First-principles data

* clean W(110) surface, surface W atom (bonded to 10 W, and to Al of the adsorbate; level with the adsorbate-free surface's top heavy atom; one of 3 alike) beside reacted AlEt3 (split into C2H5Al (on W) and 2 × C2H5 (on W)), adsorbed at a surface density of 0.88 × 10¹⁴ per cm²: r2SCAN ΔSCF on r2SCAN+rVV10 geometries (remark: its lab check passed, but had no case like this; other products may be lower) EB(W 4f7/2) (EF = 0, calibrated to one experimental line) 30.96 eV, W 4f7/2 relative binding energy (substrate line set to zero) -0.43 eV, W 4f7/2 CLS in the initial-state approximation, relative to the substrate peak -0.30 eV, final-state component of the W 4f7/2 CLS (referenced to the substrate line) -0.13 eV